First-principles data

r2SCAN meta-GGA gives a Ba dopant on a C site in beta-silicon carbide a distance between Ba and its nearest neighbor Si in the +1 charge state of 2.78 angstrom and a distance of the Ba atom from the lattice site, charge +1 of 0.04 angstrom.
HSE06 hybrid DFT gives a Ba dopant on a Ge site in ordered Ge0.25Si0.75 in P-4m2, No. 115 (ordered phase of the alloy) (remark: this charge state isn't settled) a distance between Ba and its nearest neighbor Si in the +1 charge state of 3.13 angstrom and a distance of the Ba atom from the lattice site, charge +1 of 0.91 angstrom.
DD-RSH-CAM predicts that substitutional Ba in diamond cubic silicon has a distance between Ba and its nearest neighbor Si in the -2 charge state of 3.04 angstrom and a distance of the Ba atom from the lattice site, charge -2 of 1.20 angstrom.